Simulation summary

According to PBEsol, tetragonal Ir3CoLa4Ge4 [I-42m, no. 121] has a compression modulus of 75 GPa. At the AM05 level, orthorhombic Zn2InBaGe [Imm2, no. 44] shows a density of electronic states g(E) within roughly 0.2 eV on either side of the Fermi level of 0.266 states/eV per atom. At the PET-OMat-S (machine-learned potential) level, tetragonal IrSi2 [I4/mcm, no. 140] shows a heat of formation of -0.37 eV per atom. According to HSE06, LaPdMnGe2 [I-4m2] (at 5 GPa) has a total magnetic moment per atom of 0.88 μB/atom. At the GW (G₀W₀@HSE06) level, GaBP2 [P-4m2] (+1.6% uniaxial strain along [100], other dimensions held) shows a calculated lowest direct bandgap of 1.625 eV. According to r²SCAN, monoclinic Sn4Cs4BrCl11 [Pm, no. 6] has an ε∞ (isotropic average) of 3.436 and a directionally averaged long-wavelength refractive index of 1.853. At the MACE-MPA-0 (machine-learned potential) level, tetragonal Ta8Ge3C [P422, no. 89] shows a c44 of 96.81 GPa, a polycrystalline Poisson's ratio ν (Hill average) of 0.317, a longitudinal wave velocity of the polycrystalline aggregate of 4.881 km s⁻¹, an aggregate shear-wave velocity VS of 2.525 km s⁻¹ and a θD^el of 333.9 K. At the HSE06+D3(BJ) level, rhombohedral CdAsSe3 [R-3, no. 148] (fixed CdPSe3 cell) shows a calculated Eg of 1.92 eV.